Computed values

We ran ωB97M-V//ωB97X-D3(BJ) on the gas-phase dissociative electron attachment e⁻ + InMe(nBu) → InMe + nBu⁻ (remark: not checked against measurements) and found that its thermochemical reaction threshold ΔE(0 K) is 0.97 eV. We ran r2SCAN + one-dimensional multiphonon theory with HSE06 coupling on As on Si's site in beta-Si3N4 [P63/m] (net spin 0 μB at charge -1 and 1 μB at charge -2) (remark: it has rearranged away from the named sites; one charge is never the lowest (negative U); the carrier changes its orbital on the way; from an extrapolated curve; depends on where the coupling is taken; such values missed their lab check badly, and real capture can be far faster) and found that its electron trapping cross-section at 300 K, direct multiphonon mechanism, trap charge -1 before capture is 7e-20 cm². We ran DFT (r2SCAN) on ferroelectric orthorhombic (Pca2_1) HfO2 with 1.56% uncompensated oxygen vacancies (per O site) ((111) film at 0% biaxial strain, Hf32O63 cell) (remark: not checked against measurements) and found that its mean static k value at fixed strain is 21.7, its low-frequency dielectric constant along the growth direction at constant strain is 21.8, its average high-frequency dielectric constant ε∞ is 4.87, its static dielectric tensor component ε11 at fixed strain, with 1 along the long axis a is 19.3, its κ along b (static, fixed strain) is 23.7 and its static relative permittivity εr along the polar c-axis at constant strain is 22.0. When Pca2₁ HfO2 with 6.25% Al on cation sites, compensated by vacancies on 1.56% of O sites ((111) film at -1% biaxial strain, one quasi-random Hf30Al2O63 cell, uniform polarization reversal with oxygen crossing the cation planes, through Pbcm) is calculated with DFT (LDA) (remark: not checked against measurements), the switching barrier Eb is 140.4 meV per formula unit, the energy of the polarization-reversed state with respect to the starting state, for a fixed dopant arrangement is 8.7 meV per formula unit and the half the switched polarization along c is 70.6 μC/cm². When the reaction SiCl2* → SiCl* + Cl* on Si-terminated ZrSi2(021) (axes c < a < b) is calculated with r2SCAN+rVV10//rev-vdW-DF2 (remark: not checked against measurements), the ΔrE for separately adsorbed species is -0.89 eV. When an intermediate of the gas-phase insertion Co(tmeda)Cl2 + SiH2 → Co(SiH2Cl)(tmeda)Cl (quartet, with both the old and the new bonds, off the path; tmeda: tetramethylethylenediamine) is calculated with r2SCAN-D4//ωB97X-D3(BJ) (remark: not checked against measurements), the ΔH(298 K) relative to separated reactants is -116.9 kJ mol⁻¹. When a single copper adatom on Ta(110) whose surface layer is a quarter Co is calculated with DFT-PBEsol (remark: the added element's arrangement is assumed), the nearest-neighbor Co distance at the lowest-energy site is 2.35 Å, the vertical adatom height in the most favourable adsorption site, referenced to the clean surface's outermost atom is 1.54 Å, the q_Bader at the most stable adsorption site is -0.38 e and the abs(ms) of the adatom from Hirshfeld partitioning, lowest-energy adsorption site is 0.00 Bohr magnetons. We ran harmonic transition-state theory on RPBE//rev-vdW-DF2 on the reaction MoO2Cl2* + Si* → MoO2Cl* + SiCl* on Si-terminated Mo5Si3(110) and found that its log10(k_rev/s⁻¹) at 300 °C, per site at unit coverages is 4.6. When the junction between (0001)-oriented hcp Ru and (111)-oriented fcc Rh (the lowest in energy of 3 small samples, listed from the bottom up, strained by up to 0.3%, close-packed rows parallel, with about 25% of the atoms exchanged at random between the two interfacial planes) is calculated with LAK + Landauer transport (remark: the same calculation in r2SCAN missed its lab check on sharp joins of pure metals; the mixing is imposed, and needn't be stable), the area-specific resistance is 0.317 fΩ m², the mean electron reflection probability for incidence from the lower Ru is 29.6 %, the 1 − T̄ for electrons incident from the upper Rh (T̄ = mean transmission probability) is 46.2 % and the Landauer conductance divided by cross-sectional area is 1.197 ×10¹⁵ S/m². When the reaction Si-N + HF → Si-F + H-N of one molecule with one Si-N bond in a-Si2N2O (at one 1.75 Å bond picked as typical, with the attacked Si bonded to 2 O and 2 N, and the leaving N to 3 Si at angles of 131° and 132° to the bond, before the molecule comes) is calculated with r2SCAN+rVV10 (remark: a learned potential made the glass), the Bader atomic charge Q of the attacked silicon centre is 3.18 e and the net Bader charge on the departing N is -2.27 e. When aqueous Si–N bond cleavage in Si(NH2)2F-NHSiH3 (Si3N4 cluster model) by H2O with the assistance of H3PO4 (3 further explicit waters, etchant at 1 mol/L, associative path) is calculated with PBE0-D3(BJ)/SMD//B3LYP-D4 (remark: this method missed its lab check; probably overstates the barrier, as another protonated group would leave first; ωB97M-V's Si-N barriers are far below those from measured etch rates), the Gibbs free energy of activation ΔG‡ at 25 °C for the greatest climb from the reactants or any previously reached minimum (whether or not on the path) is 95.2 kJ mol⁻¹ and the common logarithm of the transition-state theory (TST) rate per bond per second in 1 molar etchant at 25 °C is -3.9. When gaseous Se(iPr)Cl⁺ (doublet, cation of: chloro(isopropyl)selenium) is calculated with ωB97X-D3(BJ), the Se Hirshfeld charge is 0.56 e, the Hirshfeld charge of the iPr ligand is 0.27 e, the Cl Hirshfeld charge is 0.16 e, the Hirshfeld spin density on Se is 0.74, the Hirshfeld spin population on the isopropyl ligand is 0.07 and the Hirshfeld spin density on Cl is 0.18.